r²SCAN molecular dynamics run on cubic InP (space group F-43m, no. 216), In PKA, 144-atom simulation box at 0 K, individual trajectory at recoil energy 15.7 eV, 4 bonded P neighbours, impulse along [0.27 -0.77 1] at 48° to the direction towards one of them, In atom 4.0 Å forward along the recoil axis and 1.0 Å off it finished: PKA kinetic energy at t = 837.73 fs = 0.09 eV
r²SCAN molecular dynamics run on ordered In0.5Ga0.5As, Ga PKA, CuAu-ordered zinc blende, PKA bonded to 4 As, 144-atom supercell, 0 K, recoil along [0.32 -1 -0.62], 23° from the nearest bond direction, impact parameter 1.0 Å to the As atom 2.3 Å ahead, single trajectory at E_PKA = 24.8 eV finished: PKA kinetic energy at t = 654.65 fs = 0.21 eV, PKA kinetic energy at t = 982.46 fs = 0.19 eV, PKA kinetic energy at t = 1469.96 fs = 0.06 eV
r²SCAN molecular dynamics run on cubic AlSb (space group F-43m, no. 216), Sb PKA, 144-atom simulation box at 0 K, individual trajectory at recoil energy 24.8 eV, 4 bonded Al neighbours, impulse along [-0.08 -1 -0.75] at 33° to the direction towards one of them, Sb atom 4.3 Å forward along the recoil axis and 0.7 Å off it finished: PKA kinetic energy at t = 8.43 fs = 23.40 eV, PKA kinetic energy at t = 10.27 fs = 22.70 eV, PKA kinetic energy at t = 16.02 fs = 19.87 eV, PKA kinetic energy at t = 24.36 fs = 16.30 eV, PKA kinetic energy at t = 34.54 fs = 13.78 eV, PKA kinetic energy at t = 50.97 fs = 6.33 eV
r²SCAN molecular dynamics run on MoS2, recoiling Mo atom, 2H polytype, bonded to 6 S, 150-atom cell at 0 K, at r2SCAN+rVV10's lattice, kicked about 3° off [10-10], 65° from pointing at a bonded neighbour, on a line that passes 1.4 Å from the Mo atom 2.8 Å ahead, one trajectory after a recoil of 51.4 eV finished: PKA kinetic energy at t = 6.73 fs = 46.69 eV, PKA kinetic energy at t = 9.07 fs = 44.13 eV, PKA kinetic energy at t = 13.93 fs = 39.89 eV, PKA kinetic energy at t = 20.56 fs = 28.70 eV, PKA kinetic energy at t = 30.67 fs = 15.35 eV, PKA kinetic energy at t = 46.7 fs = 7.27 eV
r²SCAN molecular dynamics run on Se2W, Se PKA, 2H, bonded to 3 W, 150-atom periodic cell, 0 K, lattice optimised with r2SCAN+rVV10, PKA direction about 3° off the backward extension of a bond, 98° from the closest bond, 133° off the c axis, path 2.3 Å from the Se atom lying 3.0 Å ahead, E_R = 10.9 eV (single run) finished: PKA kinetic energy at t = 61.47 fs = 2.79 eV, PKA kinetic energy at t = 95.54 fs = 0.59 eV, PKA kinetic energy at t = 140.54 fs = 0.53 eV, PKA kinetic energy at t = 208.04 fs = 0.64 eV, PKA kinetic energy at t = 313.04 fs = 0.17 eV, PKA kinetic energy at t = 463.04 fs = 0.18 eV
r²SCAN molecular dynamics run on HfO2, O PKA, baddeleyite-type monoclinic phase, a < b < c, β = 99°, 3 Hf neighbours, 192 atoms at 0 K, PKA launched ≈3° from [-100], at 59° to the closest bond vector, impact parameter 1.0 Å to the Hf atom 3.4 Å along the path, one run with a 42.8 eV PKA (remark: the pseudopotentials are a few % off in the closest collision) finished: PKA kinetic energy at t = 311.99 fs = 0.18 eV, PKA kinetic energy at t = 469.48 fs = 0.00 eV
r²SCAN molecular dynamics run on AlF3, Al PKA, α-AlF3 structure, struck atom bonded to 6 F, 176-atom cell, T = 0 K, recoil along [0.3 0.7 -1 0.59] (four-index hexagonal axes), 9° off the nearest bond vector, passing 0.3 Å from the F atom 1.8 Å ahead, one 67.5 eV recoil run finished: PKA kinetic energy at t = 36.02 fs = 3.57 eV, PKA kinetic energy at t = 53.93 fs = 0.84 eV, PKA kinetic energy at t = 82.53 fs = 0.08 eV, PKA kinetic energy at t = 120.96 fs = 0.19 eV, PKA kinetic energy at t = 179.78 fs = 0.44 eV, PKA kinetic energy at t = 271.32 fs = 2.61 eV
r²SCAN molecular dynamics run on N2OSi2, Si PKA, in sinoite (c < b < a), an atom bonded to 3 N and 1 O in a 200-atom cell at 0 K, recoiling along [-0.32 1 -0.84], 36° off-bond, 1.0 Å from the O atom 3.6 Å ahead, one 61.6 eV recoil event finished: PKA kinetic energy at t = 413.66 fs = 0.20 eV, PKA kinetic energy at t = 619.76 fs = 0.30 eV
r²SCAN molecular dynamics run on cubic BN (space group F-43m, no. 216), N PKA, 184-atom simulation box at 0 K, individual trajectory at recoil energy 32.6 eV, 4 bonded B neighbours, impulse along [0.75 0.4 1] at 54° to the direction towards one of them, N atom 2.4 Å forward along the recoil axis and 0.9 Å off it finished: PKA kinetic energy at t = 27.35 fs = 0.67 eV, PKA kinetic energy at t = 38.51 fs = 0.29 eV, PKA kinetic energy at t = 58.91 fs = 0.45 eV, PKA kinetic energy at t = 86.69 fs = 0.08 eV, PKA kinetic energy at t = 130.15 fs = 0.08 eV
r²SCAN molecular dynamics run on hexagonal GaN (space group P63mc, no. 186), Ga PKA, one trajectory in a 192-atom wurtzite supercell at 0 K, primary knock-on atom bound to 4 N and given 51.4 eV of kinetic energy, impulse approx. 3° from [10-10] and 59° from aiming at a bonded neighbour, launch line offset 0.6 Å from the N atom 3.7 Å ahead finished: PKA kinetic energy at t = 651.57 fs = 0.13 eV